Simulation summary

AcLaS4 in Cm, (010) surface, 12.9 Å film by SCAN (remark: doubtful: it includes the strain energy of another functional's geometry) => surface energy γ 0.63 J/m^2
CdNiF4 in Cmmm, (010) surface, 10.4 Å film by LDA+U => valence band maximum below the vacuum level 7.66 eV
SrSn₄(110) in Cmcm, t_film = 13.7 Å by PBEsol => DOS within ~0.2 eV of EF 0.478 states/eV per atom
MgGaAlSe₂TeS in P1 by HSE06 => S–neighbour distance averaged over the 3 closest atoms 2.347 Å
Au₈Sb, film with its surfaces parallel to the (110) planes, approximately 13 Å thick, with Cu on the outermost Au sites by HSE06 => work function φ 4.11 eV
RbCuO₂ in C2/c, Ba replacing Rb, sublattice concentration 1/8 by PBEsol => substitution energy -2.50 eV
K4OBr2 in I4/mmm, (100) surface, 12.8 Å film by PBEsol+D3 (remark: doubtful: it includes the strain energy of another functional's geometry) => surface energy γ 0.37 J/m^2
TiVO4 in Pmma by PBEsol => E_form -2.75 eV/atom
Ag2Cu3, (101) film, about 8 Å thick, with Ir for the outermost Ag by vdW-DF-cx => work function φ 4.81 eV
Sr₂YS₃(11-20) in P-3m1, t_film = 8.1 Å by r2SCAN+D3(BJ) => DOS within ~0.2 eV of EF 0.340 states/eV per atom
orthorhombic antiperovskite Sr₃SiO, P replacing O, x_P = 25% by r²SCAN => lattice parameter along the a axis 7.409 Å, lattice constant b 10.46 Å, unit-cell parameter c 7.254 Å, average bond length at the dopant site (6 nearest neighbors) 2.848 Å, lattice volume change on a per-atom basis 9.531 %
Y₂ScZr₃N₆ in C2/m by HISS+SOC => computed bandgap energy 0.00 eV
NbPd₄(100) in I4/m, t_film = 15.6 Å by PBEsol => work function φ 4.55 eV
vanadium digermanide (VGe₂) in I4/mmm, neutral vacancy on the vanadium sublattice, calculated in a cell of 27 atoms by r²SCAN => average outward breathing displacement of the defect's nearest neighbours 0.014 Å, largest displacement magnitude among host-lattice atoms 0.053 Å
Mg5Zn4 in I4/mmm, (100) surface, 13.1 Å film by PBEsol => work function φ 3.63 eV
Sr₃In₂As₄ in C2/m by r²SCAN => lattice parameter along the a axis 14.73 Å, lattice constant b 4.383 Å, unit-cell parameter c 11.21 Å
In₄Al₂P₃As₃ in P3m1, Si replacing Al (site 1 of 2), sublattice concentration 1/8 by r²SCAN => lattice parameter along the a axis 4.155 Å, unit-cell parameter c 20.27 Å, average bond length at the dopant site (4 nearest neighbors) 2.469 Å, lattice volume change on a per-atom basis 0.189 %
La₂PdAgGe₂ in P-6m2 by optB88-vdW => DOS within ~0.4 eV of EF 0.637 states/eV per atom
Ba₂SrAlO in P4/mmm by HSE06 => DOS within ~0.4 eV of EF 0.511 states/eV per atom, isotropic shear modulus μ (Hill approximation) 22.28 GPa, modulus of elasticity (Hill average) 55.22 GPa, elastic tensor component C11 56.68 GPa, elastic tensor component C12 13.41 GPa, elastic tensor component C13 29.54 GPa
NiCuSn₄ in P4/mmm by r²SCAN => lattice parameter along the a axis 4.463 Å, unit-cell parameter c 6.343 Å
TiAg₂Cu₃Al₄ in Cm by r2SCAN+D3(BJ)-ATM => DOS within ~0.2 eV of EF 0.482 states/eV per atom
ordered In₀.₇₅Al₀.₂₅P₀.₇₅Sb₀.₂₅ in Pm, As replacing Sb, sublattice concentration 1/4 by r²SCAN => lattice parameter along the a axis 7.253 Å, lattice constant b 4.182 Å, unit-cell parameter c 7.292 Å, average bond length at the dopant site (4 nearest neighbors) 2.563 Å, lattice volume change on a per-atom basis -1.522 %
IrRuCo₂Ni₄Al₈ in Fmm2 by MS-B86bl (remark: doubtful: the average over energy may be far from the value at the Fermi level itself, and can even change the other way) => DOS within ~0.4 eV of EF 0.354 states/eV per atom
NiAg₂Cu₄(11-20) in R3m, t_film = 6.6 Å by EAM (force field) => surface energy γ 1.35 J/m^2
Ba₃Ti₂PbO₉ in P-3m1, neutral Pb self-interstitial, 30-atom supercell, referenced to the pure elements by vdW-DF-cx (remark: doubtful: it includes the strain energy of another functional's geometry) => formation enthalpy 6.30 eV
K3ZnH5 in I4/mcm by PBEsol+D3 => effective mass of electrons 0.55 mₑ
HfTi₂VSi₈ in P1, neutral vacancy on the Si sublattice (next to 2 Hf, 2 Si and 4 Ti), calculated in a cell of 36 atoms by PBEsol => DOS within ~0.4 eV of EF 0.352 states/eV per atom
Ag₄Zn in C2/m, Mg replacing Zn, sublattice concentration 1/7 by r²SCAN => substitution energy -0.42 eV
PdAg₅(100) in Cmmm, t_film = 8.1 Å by PBEsol => DOS within ~0.2 eV of EF 0.295 states/eV per atom
IrBiO₄(001) in P2₁/c, t_film = 3.7 Å by vdW-DF-cx (remark: doubtful: it includes the strain energy of another functional's geometry) => surface energy γ 0.94 J/m^2
Rb₂NaMgF₆ in Fm-3m by r²SCAN => DOS within ~0.4 eV of EF 1.425 states/eV per atom
Mg5In6Ga in Immm, Cd substituting for Mg (site 3 of 3), 6.67% Cd by vdW-DF-cx => DOS within ~0.4 eV of EF 0.391 states/eV per atom